{"formula": "Al5 Ga1 P6", "sg": "No. 8", "xc": "optB88-vdW", "remark": "doubtful", "mean electron effective mass [m_e]": 0.34}
{"formula": "ordered Hf0.25Zr0.25Ti0.5O2", "sg": "No. 21", "case": "+3% strain along the [010] axis, no transverse cell relaxation", "xc": "mBJ", "remark": "doubtful", "mean electron effective mass [m_e]": 1.21}
{"formula": "wurtzite MgTe", "case": "+1.5% biaxial strain parallel to (0001)", "xc": "GGA-PBEsol", "mean electron effective mass [m_e]": 0.16}
{"formula": "Mg1 O6 Sn5", "sg": "No. 99", "xc": "rev-vdW-DF2", "mean electron effective mass [m_e]": 0.40}
{"formula": "La2YLuO6", "sg": "P3m1", "case": "+1% uniaxial strain along [0001]", "xc": "GGA-PBE", "mean electron effective mass [m_e]": 1.10}
{"formula": "ordered Ge0.5Si0.5O2", "sg": "No. 7", "case": "+0.5% [010] uniaxial strain", "xc": "GGA-PBEsol", "mean electron effective mass [m_e]": 0.61}
{"formula": "Hf2 Mo1 O8 Zr1", "sg": "No. 38", "xc": "mBJ", "remark": "doubtful", "mean electron effective mass [m_e]": 1.92}
{"formula": "Li2CdGeO4", "sg": "C2/m", "xc": "PBEsol+D3(BJ)", "mean electron effective mass [m_e]": 0.36}
{"formula": "ordered MoSe1.75Te0.25", "sg": "No. 8", "case": "-1% [001] uniaxial strain", "xc": "rev-vdW-DF2", "remark": "doubtful", "mean electron effective mass [m_e]": 0.57}
{"formula": "Hf2 La1 O7 Y1", "sg": "No. 74", "case": "under biaxial strain of +1% in the (100) plane, other dimensions fixed", "xc": "GGA-PBEsol", "mean electron effective mass [m_e]": 0.64}
{"formula": "BaSrHf2O6", "sg": "P4/mmm", "xc": "DFT-LDA", "mean electron effective mass [m_e]": 0.47}
{"formula": "Cu3 In2 O6 Sc1", "sg": "No. 12", "case": "+1.5% strain along the [010] axis, no transverse cell relaxation", "xc": "PBEsol+U", "mean electron effective mass [m_e]": 0.48}
{"formula": "niningerite (MgS)", "xc": "GGA-PBEsol", "mean electron effective mass [m_e]": 0.34}
{"formula": "K1 S2 Sb1", "sg": "No. 166", "xc": "PW91", "mean electron effective mass [m_e]": 0.25}
{"formula": "ordered ZnSe0.5S0.5", "sg": "No. 156", "xc": "DFT-LDA", "mean electron effective mass [m_e]": 0.12}
{"formula": "ordered Sn0.25Ge0.75Se0.75Te0.25", "sg": "No. 6", "xc": "GLLB-SC", "mean electron effective mass [m_e]": 0.30}
{"formula": "ordered Ga0.25Al0.75As0.25Sb0.75", "sg": "No. 8", "xc": "GGA-PBEsol", "mean electron effective mass [m_e]": 0.06}
{"formula": "ordered BaZr0.5Ti0.5O3", "sg": "No. 99", "xc": "GGA-PBEsol", "mean electron effective mass [m_e]": 0.61}
{"formula": "ordered AlSb0.5As0.5", "sg": "No. 115", "xc": "DFT-LDA", "mean electron effective mass [m_e]": 0.13}
{"formula": "Nb1 O4 Y1", "sg": "No. 4", "xc": "TPSS", "mean electron effective mass [m_e]": 1.48}
{"formula": "ordered In0.4Ga0.6P0.4As0.6", "sg": "No. 44", "case": "external pressure of 4 GPa", "xc": "r2SCAN meta-GGA", "mean electron effective mass [m_e]": 0.09}
{"formula": "Al1 In1 O3", "sg": "No. 161", "case": "+1% biaxial strain parallel to (11-20)", "xc": "GGA-PBEsol", "mean electron effective mass [m_e]": 0.28}
{"formula": "Ge1 S6 Sr1 Te1", "sg": "No. 149", "xc": "r2SCAN meta-GGA", "mean electron effective mass [m_e]": 0.29}
{"formula": "Ba2 Bi1 S6 Ta1", "sg": "No. 225", "xc": "r2SCAN meta-GGA", "mean electron effective mass [m_e]": 0.65}
{"formula": "Hf1 O2 S3 Se1 Zr1", "case": "2D sheet, under an in-plane biaxial strain of +1%", "xc": "GGA-PBE", "mean electron effective mass [m_e]": 0.76}
{"formula": "I3 Sb1", "sg": "No. 173", "case": "-3.6% strain along the [11-20] axis, no transverse cell relaxation", "xc": "r2SCAN+D3(BJ)", "mean electron effective mass [m_e]": 0.45}
{"formula": "ordered Sr0.5Ca0.5TiO3", "sg": "No. 123", "case": "cell parameters taken from SrCaZr2O6", "xc": "LDA+U", "mean electron effective mass [m_e]": 0.74}
{"formula": "Hf1 O9 Sr3 Ti2", "sg": "No. 65", "case": "+2% biaxial strain parallel to (001)", "xc": "mBJ", "mean electron effective mass [m_e]": 1.02}
{"formula": "GaAl4As5", "sg": "Cm", "case": "-2% uniaxial strain along [001]", "xc": "GGA-PBEsol", "remark": "doubtful", "mean electron effective mass [m_e]": 0.31}
{"formula": "Al6 As2 P3 Sb1", "sg": "No. 156", "xc": "rSCAN", "mean electron effective mass [m_e]": 0.37}
{"formula": "ordered Sc0.25Ga0.5Al0.25N", "sg": "No. 111", "case": "-1% biaxial strain parallel to (001)", "xc": "GGA-PBE", "mean electron effective mass [m_e]": 0.29}
{"formula": "O4 Ta1 Y1", "sg": "No. 4", "case": "+0.8% biaxial strain parallel to (001)", "xc": "GGA-PBEsol", "mean electron effective mass [m_e]": 1.34}